Compound, Space group, System, Method, Result
Au2ZnSiSe4, Pmn2_1, under uniaxial strain of -3% in the [001] direction, DFT (PBEsol), "energy relative to the unstrained cell 3.646 meV/atom; uniaxial stress, positive in tension -1.680 GPa"
Fe5Co2Ni, I4/mmm, "biaxial ε∥ = +1%, (001) plane", EAM (force field), "energy relative to the unstrained cell 0.945 meV/atom; mean in-plane stress, positive in tension 1.331 GPa"
Sr3Ga2Cu2O5Se2, I4/mmm, under uniaxial strain of +0.5% in the [100] direction, BEEF-vdW, "energy relative to the unstrained cell 0.065 meV/atom; uniaxial stress, positive in tension 0.343 GPa"
ordered Rb1.5K0.5CuSb, Pm, under uniaxial strain of -2.4% in the [100] direction, DFT (PBEsol), "energy relative to the unstrained cell 0.723 meV/atom; uniaxial stress, positive in tension -0.260 GPa"
RuCoCuAl, P4mm, under +2.25% shear between [001] and [110], PET-OMat-S (machine-learned potential), energy relative to the unstrained cell 2.552 meV/atom; shear stress 2.938 GPa
Ta7Co, Pm-3, "biaxial ε∥ = +0.75%, (001) plane", PET-OMAD-S (machine-learned potential), "energy relative to the unstrained cell 2.228 meV/atom; mean in-plane stress, positive in tension 2.763 GPa"
FeNi5, P4/mmm, +3% biaxial strain in the (001) plane, EAM (force field), "energy relative to the unstrained cell 10.74 meV/atom; mean in-plane stress, positive in tension 4.784 GPa"
Sn4Se3Te, Cmmm, "+2.4% biaxial strain in the (010) plane, other dimensions held", DFT (r2SCAN), "energy relative to the unstrained cell 12.79 meV/atom; mean in-plane stress, positive in tension 2.866 GPa"
Ga2STe2, Imm2, "biaxial ε∥ = +1.5%, (100) plane", PET-OMAD-S+D3(BJ) (machine-learned potential), "energy relative to the unstrained cell 3.140 meV/atom; mean in-plane stress, positive in tension 1.248 GPa"
PtNi7, Cmmm, +1.6% biaxial strain in the (001) plane, MEAM (force field), "energy relative to the unstrained cell 4.266 meV/atom; mean in-plane stress, positive in tension 3.778 GPa"
InGa2Sc3N6, Amm2, "biaxial ε∥ = +1%, (001) plane", PET-MAD-S 1.6 (machine-learned potential), "energy relative to the unstrained cell 1.726 meV/atom; mean in-plane stress, positive in tension 2.193 GPa"
In5P2Bi2Sb, C2, "biaxial ε∥ = -0.75%, (001) plane", PET-OMAD-S (machine-learned potential), "energy relative to the unstrained cell 0.848 meV/atom; mean in-plane stress, positive in tension -0.542 GPa"